{"formula": "ordered HgSe0.5S0.5", "sg": "Cmmm, orthorhombic", "xc": "HSE06", "energy of mixing from HgS and HgSe in the P42/mnm structure [meV/atom]": 3.953}